{"compound": "Pd2In3", "space_group": "P-3m1", "method": "DFT (r2SCAN)", "mass per unit volume [g/cm³]": 9.268, "mean NN distance [Å]": 2.756, "minimum distance from In to its nearest neighbors [Å]": 2.755, "longest In bond length in the first coordination shell [Å]": 3.289}
{"compound": "Cl1 F1 Rb1", "space_group": "I4/mmm", "method": "DFT (r2SCAN)", "mass per unit volume [g/cm³]": 3.132, "mean NN distance [Å]": 2.420, "lattice parameter a [Å]": 3.981, "c-axis length [Å]": 18.72, "average distance from the Rb site to its 5 nearest neighbors [Å]": 2.817}
{"compound": "Ge3 Se12 Si1 Sn4", "space_group": "P1", "method": "r2SCAN+rVV10", "mass per unit volume [g/cm³]": 5.060, "mean NN distance [Å]": 2.419, "lattice parameter a [Å]": 7.220, "length of lattice vector b [Å]": 7.505, "c-axis length [Å]": 10.46, "average distance between Ge and its 4 nearest neighbours [Å]": 2.374}
{"compound": "Al3 Au1 Cu2 Sc2 Zr1", "space_group": "Amm2", "method": "DFT (r2SCAN)", "mass per unit volume [g/cm³]": 6.263, "mean NN distance [Å]": 2.626, "lattice parameter a [Å]": 4.050, "length of lattice vector b [Å]": 11.57, "c-axis length [Å]": 6.635, "average distance from the Au site to its 9 nearest neighbors [Å]": 2.701}
{"compound": "Ag1 N1 Ti3", "space_group": "P63/mmc", "method": "DFT (r2SCAN)", "mass per unit volume [g/cm³]": 6.202, "mean NN distance [Å]": 2.225, "lattice parameter a [Å]": 5.754, "c-axis length [Å]": 4.959, "average distance from the Ag site to its 12 nearest neighbors [Å]": 2.934}
{"compound": "Na4SeS", "space_group": "P4/mmm", "system": "1 + 1 superlattice", "method": "DFT-PBEsol", "mass per unit volume [g/cm³]": 2.314, "mean NN distance [Å]": 2.852, "lattice parameter a [Å]": 4.685, "c-axis length [Å]": 6.638, "average distance between S and its 8 nearest neighbours [Å]": 2.843, "average distance between Se and its 8 nearest neighbours [Å]": 2.899}
{"compound": "Pd4 Sr1 Zn1", "space_group": "Cmmm", "method": "DFT (r2SCAN)", "mass per unit volume [g/cm³]": 8.786, "mean NN distance [Å]": 2.695, "lattice parameter a [Å]": 5.562, "length of lattice vector b [Å]": 8.925, "c-axis length [Å]": 4.407, "average distance between Zn and its 6 nearest neighbours [Å]": 2.627}
{"compound": "Ni3In2Au", "space_group": "P6/mmm", "method": "DFT (r2SCAN)", "mass per unit volume [g/cm³]": 10.05, "mean NN distance [Å]": 2.591, "lattice parameter a [Å]": 5.136, "c-axis length [Å]": 4.361, "average distance from the Au site to its 6 nearest neighbors [Å]": 2.568}
{"compound": "Bi1 H1 Na2", "space_group": "I4mm", "method": "DFT (r2SCAN)", "mass per unit volume [g/cm³]": 3.914, "mean NN distance [Å]": 2.298, "lattice parameter a [Å]": 5.556, "c-axis length [Å]": 7.036, "mean first-shell distance at the Bi site [Å]": 1.817}
{"compound": "Au8 Mo1 W1", "space_group": "Cmmm", "method": "DFT (r2SCAN)", "mass per unit volume [g/cm³]": 18.11, "mean NN distance [Å]": 2.838, "lattice parameter a [Å]": 4.023, "length of lattice vector b [Å]": 21.02, "c-axis length [Å]": 4.023, "average distance from the Mo site to its 12 nearest neighbors [Å]": 2.837}
{"compound": "VW2C2", "space_group": "Immm", "method": "DFT (r2SCAN)", "mass per unit volume [g/cm³]": 13.20, "mean NN distance [Å]": 2.079, "lattice parameter a [Å]": 2.950, "length of lattice vector b [Å]": 4.281, "c-axis length [Å]": 8.816, "average distance from the V site to its 4 nearest neighbors [Å]": 2.058}
{"compound": "Cd3 S3 Te2 Zn2", "space_group": "R3m", "method": "DFT (r2SCAN)", "mass per unit volume [g/cm³]": 5.109, "mean NN distance [Å]": 2.510, "lattice parameter a [Å]": 4.210, "c-axis length [Å]": 52.05, "average distance from the Zn site to its 4 nearest neighbors [Å]": 2.541}